First-principles data

Compound	Space group	System	Theory	Nearest H–Si separation [Å]	Distance between the H atom and the closest Si site of the perfect lattice [Å]	Site-to-site distance d for the H jump [Å]
tungsten disilicide	I4/mmm	H_i diffusion, highest-energy TS for 3D migration, H neighbors: 2 Si	r2SCAN meta-GGA	1.56	1.31	3.09